Computed values

bare (111)-oriented rhodium surface, surface Rh atom (bonded to 9 Rh, and to Cl and Al of the adsorbate; 0.1 Å above the adsorbate-free surface's top heavy atom) beside intact adsorbed AlMe2Cl, 1.01 nm⁻² coverage by r²SCAN+rVV10 (remark: partly dissociated, with a bond stretched by over 18%; at best metastable, as a reacted form is lower) → shortest bond length Rh-Rh 2.67 Å, longest bond length Rh-Rh 2.76 Å, bond length Rh-Cl (to the adsorbate) 2.44 Å, bond length Rh-Al (to the adsorbate) 2.81 Å